Calculated properties

hydroxylated monoclinic HfO2(-111), with 2.3 terminal OH and 2.3 bridging OH per nm², band of the Hf-O stretch of O bonded to two Hf (one mode per cell) at the reacting site after the step O-H* + O-HfCl3* → (O)2HfCl2* + HCl (earlier: HfCl4 binds at O-H and loses Cl as HCl), 1.3 nm² cell
functional: rev-vdW-DF2
remark: the product may have lower forms
mean length of the stretching bonds: 2.036 Å

amorphous Ga-Zn mixed oxide with a molar Ga-to-Zn ratio of 1:2, Zn atom (bonded to 5 O; 3.35 Å from the defect) at interstitial H (charge -1; as H on metal; nearest metals Zn at 1.6 Å, Zn at 2.0 Å, Zn at 2.4 Å, Ga at 2.5 Å and Ga at 2.9 Å)
functional: HSE06 on r2SCAN geometries
remark: such values missed their lab check; a learned potential made the glass; usually not the lowest form at this charge; includes a lasting rearrangement of the glass
quadrupole coupling C_Q of ⁶⁷Zn: -10.3 MHz

α-cristobalite SiO2(101) with a surface chlorine density of 4.9 nm⁻², etch step (*O)3SiCl + HCl(g) → (*O)2SiCl2 + *OH (HCl breaking the Si-O back bond), lateral cell size: 1.63 nm²
functional: transition-state theory on r2SCAN+rVV10
remark: this method missed its lab check on barriers
log10 of the rate of crossing the barrier in s⁻¹ (from the gas at 1 Torr, per free site, 25 °C): -23.8
log10 of the rate of crossing the barrier in s⁻¹ (from the gas at 1 Torr, per free site, 250 °C): -12.7
log10 of the rate of crossing the barrier in s⁻¹ (from the gas at 1 Torr, per free site, 600 °C): -6.8
log10 of the rate constant of crossing the barrier in s⁻¹ (from the adsorbed state, 25 °C): -17.5
log10 of the rate constant of crossing the barrier in s⁻¹ (from the adsorbed state, 250 °C): -5.4

one additional C atom incorporated in an amorphous Ta50N32O18 matrix, in a single cell, at the maximum saddle of the easiest endless path, nearby N 1.46, Ta 2.15, Ta 2.17, Ta 2.26, Ta 2.27, Ta 2.60 Å, excluding zero-point vibrations
functional: PBEsol on rescaled r2SCAN geometries
remark: not checked against measurements; for H in metallic glasses such barriers are mostly above the measured ones; a learned potential made the glass
activation energy of permeation (per atom, from diamond): 2.77 eV